First-principles data

| Formula | Space group | Theory | R2SCAN gap with the coupling [eV] |
|---|---|---|---|
| Al2Se2BrCl | Cm | r²SCAN with spin–orbit coupling | 3.57 |
| NaLa2AgSe4 | P2/m | r²SCAN with spin–orbit coupling | 2.02 |
| Sr2O2H2ICl | P3m1 | r²SCAN with spin–orbit coupling | 3.50 |
| La2RaBr8 | C2/m | r²SCAN with spin–orbit coupling | 3.43 |
| C12H12CdO6 | C222_1 | r²SCAN with spin–orbit coupling | 2.62 |
| C18H17BrOTi | P-1 | r²SCAN with spin–orbit coupling | 2.50 |
| alpha-VAgO3 | C2/c | r²SCAN with spin–orbit coupling | 1.96 |
| Rb2AlHF4 | P4/mmm | r²SCAN with spin–orbit coupling | 5.83 |